Calculated properties

Q: What does r2SCAN meta-GGA give for the Co_Fe defect in orthorhombic FeTe2 (12.5% Co doping)?
A: The density of states within about 0.4 eV of the Fermi level is 0.473 states/eV per atom.

Task: estimate the DFT (PBE) result for zinc-blende GeSi.
Answer: shear modulus (Hill average) 55.98 GPa, Young's modulus (Hill average) 134.1 GPa, Poisson's ratio (Hill average) 0.197, longitudinal speed of sound in a polycrystal 6.243 km/s, transverse speed of sound in a polycrystal 3.833 km/s and elastic Debye temperature 449.9 K

Q: What does DFT (PBEsol) give for the W_Ta defect in tetragonal O4ScTa in I4_1md, No. 109 (1 of 6 replaced)?
A: The net spin moment of the cell is 1 μB.

Q: What does BLYP give for a (110)-oriented L10 FePd surface (3.8 Å slab)?
A: The density of states within about 0.2 eV of the Fermi level is 0.983 states/eV per atom, the spin polarisation near the Fermi level is -69.47 % and the largest spin moment on one atom is 3.129 μB.